DFT results

Sn₃GeS₄Se₄ [P3m1], 2D sheet, 2 layers thick by PET-OMat-S+D3(BJ) (machine-learned potential) → cleavage energy 0.4 J m⁻²
sulvanite copper niobium selenide [P-43m] by DFT-PBE → harmonic average of the effective mass of holes over crystal directions 0.645 mₑ, max. Γ phonon freq. (computed cell) 305.0 cm⁻¹